[HSE06] interstitial In near the interface of amorphous Al2O3 on amorphous InGa3Zn2O8, 4.9 Å into the amorphous Al2O3 from interface 2, bonded to 5 O at charge +3, bonded to 2 O at charge +1 (remark: one site in one model; the defect moves or rebonds away from this site): spin-only total magnetic moment of the supercell, charge state +1 = 0.00 Bohr magnetons, d(In–O), shortest bond of the In atom, q = +1 = 2.203 angstrom, q_IAO(In), charge state +1 = 0.66 e
[HSE06+D3(BJ)] oxygen vacancy near the interface between amorphous Al2O3 and SnO(001), 1.5 Å into the amorphous Al2O3 from interface 2, at a site bonded to 3 Al (remark: one site in one model): spin-only total magnetic moment of the supercell, charge state +1 = 1 Bohr magnetons, shortest Al-Al distance across the vacancy in charge state +1 = 3.12 angstrom, largest Hirshfeld atomic magnetic moment, on Al, in charge state +1 = 0.30 Bohr magnetons
[HSE06] H-decorated N dangling bond with two Si neighbours near the interface of Si3N4 on the polar surfaces of Al0.25Ga0.75N, 1.8 Å into the amorphous Si3N4 from interface 2, the N face, (000-1), of Al0.25Ga0.75N against Si3N4 (remark: one site in one model): spin-only total magnetic moment of the supercell, charge state 0 = 0.00 Bohr magnetons
[HSE06] interstitial O near the Al2O3–GaAs(001) interface (Ga-terminated GaAs), 8.1 Å into the GaAs from interface 2, the lower cation-terminated (001) face of GaAs against Al2O3, bonded to 1 As + 1 Ga at charge 0, bonded to 4 Ga at charge -2 (remark: one site in one model): spin-only total magnetic moment of the supercell, charge state -1 = 1 Bohr magnetons, d(O–Ga), shortest bond of the O atom, q = -1 = 1.939 angstrom, q_IAO(O), charge state -1 = -0.80 e, largest Hirshfeld atomic magnetic moment, on As, in charge state -1 = 0.31 Bohr magnetons
[HSE06+D3(BJ)] S on O's site near the interface of amorphous HfO2 on monolayer WS2, 3.0 Å into the amorphous HfO2 from interface 1, at a site bonded to 3 Hf (remark: one site in one model): spin-only total magnetic moment of the supercell, charge state +4 = 0.00 Bohr magnetons, d(S–O), shortest bond of the S atom, q = +4 = 1.560 angstrom, q_IAO(S), charge state +4 = 0.93 e
[HSE06] an O vacancy with added N near the interface of amorphous HfO2 on amorphous SiO2 (model 2), 0.3 Å into the amorphous HfO2 from interface 1 (remark: one site in one model; the passivant doesn't stay bonded at the defect; its depth differs with its charge): spin-only total magnetic moment of the supercell, charge state +4 = 1 Bohr magnetons, d(N–O), shortest bond of the N atom, q = +4 = 1.144 angstrom, q_IAO(N), charge state +4 = 0.07 e, largest Hirshfeld atomic magnetic moment, on N, in charge state +4 = 0.42 Bohr magnetons
[HSE06] Fe on Mo's site beside O on S's site in free-standing monolayer 2H-MoS2 (remark: such sites, shapes and spins missed their lab check): net magnetic moment from spin at q = -2 = 4 Bohr magnetons, nearest-neighbor distance of the Fe atom (to O) in the -2 charge state = 2.09 angstrom, Bader charge of the Fe atom in charge state -2 = 1.29 e, nearest-neighbor distance of the O atom (to Mo) in the -2 charge state = 1.98 angstrom, Bader charge of the O atom in charge state -2 = -1.10 e
[HSE06] a Si vacancy near the interface of pseudomorphic Si on Si0.75Ge0.25(001), 7.6 Å into the Si0.75Ge0.25 from interface 1, at a site bonded to 1 Ge + 3 Si (remark: one site in one model): spin-only total magnetic moment of the supercell, charge state -2 = 0.00 Bohr magnetons, shortest Si-Ge distance across the vacancy in charge state -2 = 2.68 angstrom